## AgCu2 in P3112
PBEsol results
incompressibility: 148 GPa